r2SCAN predicts that a Cu_Ni center (6-fold site) in Ni7CaSr2B2 (C2/m) (substitution level 1/21) has a ΔE_sub of -0.01 eV.
r²SCAN+rVV10 gives a Zr_Cr center in α-Cr2Ti (substitution level 1/16) a DOS near E_F (about ±0.4 eV) of 0.716 states/eV per atom.
r²SCAN+rVV10 predicts that a v_Se^0 center (site 1 of 4) in ordered W0.5Mo0.5Se2 (R3m) (24-site supercell) has an average outward displacement of the defect's nearest neighbors of -0.086 Å and a maximum change in position of a host atom of 0.095 Å.
r²SCAN+rVV10 gives ordered Sr0.8Ca0.2S (I4/mmm) a formation energy of -2.53 eV per atom.
PBEsol+DMFT gives Au3Cr (I4/mmm) a largest long-lived d-shell local moment in the paramagnetic state of 4.425 Bohr magnetons and a maximum equal-time d-shell moment of 4.494 Bohr magnetons.
LDA gives an Ag_i^0 center in AgScCs2F6 (Fm-3m) (40-site supercell) (remark: doubtful) a total spin moment m_s of the cell of 0.470 Bohr magnetons and a maximum site-projected spin moment of 0.206 Bohr magnetons.
HSE06 gives a Cu_Cd center (site 4 of 4) in HgCd2S3 (Cm) (substitution level 1/12) a calculated widest gap in the density of states around E_F of 0.730 eV and a maximum site-projected spin moment of 0.335 Bohr magnetons.
r2SCAN predicts that the (101) surface plane of Z phase (CrNbN) (11.1 Å slab) has a DOS near E_F (about ±0.2 eV) of 0.484 states/eV per atom.
r2SCAN gives Ir substituting for Al in V3Al (Pm-3n) (1 in 8) (remark: doubtful) a total spin moment m_s of the cell of 8.477 Bohr magnetons.
SCAN+rVV10 gives the (110) surface plane of GaZr2Y (Cmcm) (12.5 Å slab) a calculated energy band gap of 0.00 eV.
HSE06 predicts that the (10-10) surface plane of Pt3SrSi2 (P63/mmc) (3.6 Å slab) has a DOS near E_F (about ±0.2 eV) of 0.552 states/eV per atom.
r²SCAN+rVV10 predicts that an ultrathin sheet of SnPb5Se6 (Amm2) (number of layers: 2) (remark: doubtful) has an electron affinity (EA) of 3.03 eV.
HSE06 predicts that an ultrathin sheet of chromium(III) oxide chloride (Pmmn) (1 ML) has a magnetic moment of 1.00 μ_B/atom.
HSE06 gives the (110) surface of HfMnIr2 (Fm-3m) (8.9 Å film) a work function φ of 4.40 eV.
r²SCAN+D3(BJ)-ATM+SOC predicts that Y2AsTe (C2/m) has a DOS near E_F (about ±0.4 eV) of 0.366 states/eV per atom.
PBEsol predicts that the (11-20) surface plane of iron cyanamide (P63/mmc) (4.6 Å slab) (remark: not the ground state) has a surface energy σ of 0.50 J/m2.